DFT results

1. HfGeSi$_2$O$_8$ (Pmmm): HSE calculated energy gap 3.55 eV
2. germanium monoselenide (GeSe), 2D form, in-plane strain: +1%, biaxial: GGA-PBE calculated energy gap 2.24 eV
3. AlB$_5$N$_6$ (P$\bar{6}$2m): PBEsol+D3(BJ) calculated energy gap 2.72 eV
4. rhombohedral dichromium triselenide, under biaxial strain of +1.2% in the (0001) plane: GGA-PBE calculated energy gap 0.00 eV
5. Al$_3$AsSb$_2$ (Cc): HSE06@PBE calculated energy gap 1.77 eV
6. zinc-blende GaN (F-43m), +2.4% uniaxial strain along [001], other dimensions held: revPBE+D3 calculated energy gap 1.38 eV; vs experiment: unstrained GaN (zincblende, F-43m): band gap 3.3 eV (0 K)
7. Ti$_2$LaLiO$_6$ (Pmm2): HSE calculated energy gap 3.58 eV
8. Cd$_2$CaAs$_2$ (P$\bar{3}$m1): HSE06@PBE calculated energy gap 0.89 eV